Simulation summary

compound, space group, system, theory, remark, result
cubic C, "Fd-3m, #227", "Li substitutional (Li_C), charge +1, spin 1, about C3v symmetry", PBEsol on HSE06 geometries, such values missed their lab check; may be spin-contaminated; not corrected for spin contamination, electron spin dipole-dipole part of the fine-structure parameter D 3130 MHz; absolute value of the rhombic ZFS parameter E (spin-spin part) 0.00 MHz
"amorphous multicomponent oxide with In, Ga and Zn cations in a mole ratio of 3:1:1", -, "O atom (bonded to 1 In and 2 Ga; to 2 In and 2 Ga without the defect; 3.60 Å from the defect) at an O vacancy holding one H (charge +1; as H on metal; the missing O was bonded to 2 In and 2 Zn; nearest metals Zn at 1.7 Å, Zn at 1.8 Å, In at 2.5 Å, In at 2.7 Å and Zn at 3.6 Å)", r2SCAN meta-GGA, such values missed their lab check; a learned potential made the glass, oxygen-17 quadrupolar coupling C_Q 4.99 MHz; η_Q 0.21
interstitial F in a stack of monoclinic HfO2(010) between TiN(001) electrodes with 7.5 more O per nm², -, "2.4 Å inside the electrode from interface 1, 9.4×10¹³ per cm²", r2SCAN meta-GGA, one site in one model; the defect moves or rebonds away from this site; includes a wider rearrangement of the stack; only its sign was checked against measurements, shift in electron barrier height (positive if the EWF increases) 0.02 eV
third transition state in the aqueous cleavage of the Ge-Si bond of GeH(OH)2-SiH3 (a cluster model of SiGe) by F⁻ with NH4⁺, -, "3 further explicit waters, etchant at 1 mol/L, its parts already together, associative path; at this point: H transfer", B3LYP-D4/C-PCM, -, Ge–Si(leaving group) distance 4.228 angstrom; magnitude of the imaginary vibrational frequency 977 cm⁻¹
MgO, Fm-3m, "Na on Mg's site next to a vacancy of O, charge -1, atom: Na with 5 O at 2.22 to 2.24 Å, part of the defect", HSE06 ΔSCF on r2SCAN geometries, "such values missed their lab check, which had only other elements", Na 1s BE shift referenced to the sodium-on-magnesium defect with charge -1 -0.17 eV
α-Al2O3, R-3c, "Y on Al's site next to Zr on Al's site, charge +1, atom: Y with 9 O at 2.05 to 2.99 Å, part of the defect", HSE06 ΔSCF on r2SCAN geometries, "such values missed their lab check, which had only other elements", Y 3d BE shift referenced to the yttrium-on-aluminum defect with charge 0 0.51 eV
(110) surface of silicon with every outermost atom terminated by a single hydrogen atom, -, "etch step H2O2(g) → H2O (near the surface, with no covalent bond to it) + O (on the site's own Si and its neighbour Si), with the surface's Si-Si (the named bond) parted (the first reaction of H2O2 near the Si-Si chain bond of (*Si)(*SiH)2SiH), 1.25 nm² cell", r2SCAN+rVV10, -, scissile O–O bond length in the transition-state geometry 1.77 angstrom; lower bound for the imaginary wavenumber at the transition state 518 cm⁻¹
NbCl4(NH3)⁺ + Cl + 2e⁻ channel in electron ionization of gaseous NbCl5(NH3), -, -, CCSD(T)//ωB97X-D3(BJ), not checked against measurements, thermochemical threshold E_th(0 K) 10.30 eV
β-Si3N4(0001) (clean surface), -, "etch step PF3(g) → F (on 1 Si) + PF2 (on 1 N and 1 Si) (PF3 breaking its P-F bond), 1.50 nm² cell", HSE06-D3(BJ)//r2SCAN+rVV10, "the saddle covers only a later part of the step; the surface is metastable, as it has a lower form", "theoretical band gap of the thin slab at the transition state, including surface states 3.04 eV"
bare AlN(10-10), -, "etch step *AlBr + HBr(g) → *AlBr-Br + H (on 1 N), where Br is shared with Al (HBr splitting its H-Br bond; once the site has reacted with 1 HBr), 0.93 nm² cell", rev-vdW-DF2//r2SCAN+rVV10, not checked against measurements, pre-reaction adsorption energy (negative = favorable) -0.88 eV
intermediate in the aqueous cleavage of the Si-O bond of Si(CH=CH2)(CH3)2-OSiH3 (a cluster model of a silylated oxide or low-k film) by F⁻, -, "3 further explicit waters, etchant at 1 mol/L, associative path; at this point: adduct", B3LYP-D4/C-PCM, -, Si–O(leaving group) distance 1.834 angstrom; internuclear separation R(Si–F) of the new bond 1.921 angstrom; entering group–reaction centre–leaving group bond angle 175 degrees
α-cristobalite SiO2(101) with 4.9 single silanols per nm², -, "reaction O-Sc(C5H5)2* + H2O → O-Sc(C5H5)(OH)* + CpH (co-reactant's ligand exchange; following O-H* + ScCp3 → O-Sc(C5H5)2* + CpH; the grafted Sc is bonded to one O and one OH of the surface), 1.63 nm² cell", transition-state theory on rev-vdW-DF2//r2SCAN+rVV10, r2SCAN+rVV10 missed its lab check on barriers; the products lie above the transition state, decadic logarithm of the rate of passage over the barrier (s⁻¹ per empty site) starting from gas at 1 Torr and 300 °C 3.9; decadic logarithm of the rate of passage over the barrier (s⁻¹ per empty site) starting from gas at 1 Torr and 400 °C 3.6; lg(k/s⁻¹) for passage over the barrier from the adsorbed state at 100 °C 2.2; lg(k/s⁻¹) for passage over the barrier from the adsorbed state at 200 °C 4.2; lg(k/s⁻¹) for passage over the barrier from the adsorbed state at 300 °C 5.5; lg(k/s⁻¹) for passage over the barrier from the adsorbed state at 400 °C 6.4
ZnCl2(ads) → ZnCl(ads) + Cl(ads) on Ru(0001) at a Zn precoverage of 15.7 nm⁻², -, 1.02 nm² cell, r2SCAN+rVV10//rev-vdW-DF2, this method puts whole depositions too far uphill, "energy change of the surface reaction, each species adsorbed on its own -0.21 eV"
an O vacancy near the interface of SiO2 on Si0.5Ge0.5(001) strained to Si, -, "0.9 Å into the Si0.5Ge0.5 from interface 1, total charge 0, reaction: among the atoms of Si-Si + NH3, a step that breaks N-H and forms Si-H", RPBE, one path at one site in one model; a more direct path may be much lower; not checked against measurements, transition-state energy relative to the isolated neutral site and gas-phase NH3 1.07 eV
amorphous InGaZnO4, -, "O atom (bonded to 2 In, 1 Ga and 1 Zn; 2.06 Å from the defect) at an O vacancy with one H 4.2 Å away (charge -1; as H on metal; the missing O was bonded to 2 In, 1 Ga and 1 Zn; the metals nearest to the vacant site are In at 1.6 Å, In at 2.0 Å, Zn at 2.2 Å, Ga at 3.3 Å and Ga at 3.4 Å)", HSE06 on r2SCAN geometries, "such values missed their lab check; a learned potential made the glass; metals trap two of the electrons, and in HSE06 such forms are almost never as stable as charge +1", oxygen-17 quadrupolar coupling C_Q 1.95 MHz
"AlN (wurtzite), Sr content 25% and Sn content 25% of cation sites", -, "stress-free, one quasi-random Al24Sr12Sn12N48 cell", DFT-LDA, not checked against measurements, lattice constant a 3.405 angstrom; lattice parameter c 5.348 angstrom
the reaction CH3OH* → CH2OH* + H* on Al/Ru-terminated RuAl(110), -, -, rev-vdW-DF2, -, C-H bond length in the transition state (breaking bond) 1.47 angstrom; magnitude of the TS imaginary frequency with the slab atoms held fixed 841 cm⁻¹; net Bader charge on the adsorbate in the activated complex -0.17 e; ΔZPE‡ (forward) -0.16 eV
a Ga vacancy near the interface of SiO2 on the polar faces of GaN, -, "0.6 Å into the GaN from interface 1, the Ga face, (0001), of GaN against SiO2, at a site bonded to 3 N + 1 O", r2SCAN meta-GGA, one site in one model; one charge is only metastable; includes a wider rearrangement of the stack; the carrier is trapped on other atoms nearby; the same calculation in HSE06 missed its lab check, (+1/0) charge transition level above the VBM of GaN 3.37 eV
"Si0.5Ge0.5(100)-(2×1), with one H on each dimer atom", -, "band of the antisymmetric N-C stretch of CH3 bonded to N (3 modes per cell) at the reacting site after the step Si-H* + Hf(NMe2)4 → Si-Hf(NMe2)3* + HNMe2, 1.2 nm² cell", r2SCAN+rVV10, one random arrangement of the alloy; the product may have lower forms, intensity-weighted band centre (harmonic) 1183 cm⁻¹
cubic TiRu, "Pm-3m, #221", substitutional Ag impurity at the Ru site (Ag_Ru), r2SCAN meta-GGA, not checked against measurements, solution energy of Ag relative to bulk Ag and bulk Ru 2.72 eV
amorphous ternary oxide containing indium and gallium in a mole ratio of 1 to 5, -, "O atom (bonded to 1 In and 2 Ga; 3.74 Å from the defect) at an O vacancy (charge +2; the missing O was bonded to 1 In and 2 Ga; nearest metals Ga at 2.1 Å, In at 2.3 Å, Ga at 3.1 Å, Ga at 3.5 Å and In at 3.6 Å)", r2SCAN meta-GGA, "not checked against measurements; a learned potential made the glass; without the cell's charged background, about 0.2 eV higher per unit of positive charge; with the core hole its sign may differ", initial-state O 1s core-level binding energy shift relative to the O average in the defect-free film -0.12 eV; initial-state O 1s core-level binding energy shift relative to the same atom in the defect-free structure 0.16 eV
the reactant complex of the gas-phase protolysis MoO2(CH3O)Br + CH3OH → MoO2(CH3O)2 + HBr, -, singlet, ωB97X-D3(BJ), -, H-Br internuclear distance for the bond formed in going from reactants to products 2.67 angstrom; hydrogen-bromine bond order from Mayer analysis for the bond that the reaction forms 0.00
Si-Si bond cleavage in SiH2(NH2)-SiH3 by HF2⁻ in aqueous solution (Si-rich SiN_x cluster model), -, "3 further explicit waters, etchant at 1 mol/L, associative path", PBE0-D3(BJ)/SMD//B3LYP-D4, this method missed its lab check, "complexation free energy at 25 °C (reactant complex minus separated reactants) 29.6 kJ/mol; Gibbs free energy of the first transition state (Si-F bond formation) relative to the separated reactants at 25 °C 44.7 kJ/mol; Gibbs free energy of the first intermediate (adduct) relative to the separated reactants at 25 °C -14.1 kJ/mol; ΔG of TS2 vs. separated reactants (Si–F formation, 25 °C) 17.5 kJ/mol; Gibbs free energy of the second intermediate (adduct) relative to the separated reactants at 25 °C -6.3 kJ/mol; TS3 Gibbs energy relative to the reactant asymptote, Si-Si bond rupture, 25 °C 21.4 kJ/mol"
reaction Cu(CH3C(O)CHC(CH2)O)(acac)* → Cu(acac)* + CH3C(O)CHC(CH2)O* on Al/Cu-terminated θ-CuAl2(101), -, acac: acetylacetonate, harmonic transition-state theory on rev-vdW-DF2, this method missed its lab check on barriers; the saddle has no imaginary mode on a rigid slab; further bonds break past the saddle, "log10 of the forward rate constant in s⁻¹ at 200 °C 12.3; log10 of the forward rate constant in s⁻¹ at 300 °C 12.4; log10 of the forward rate constant in s⁻¹ at 400 °C 12.4; 300 °C reverse rate constant per site at unit coverages, log10(k/s⁻¹) 7.6"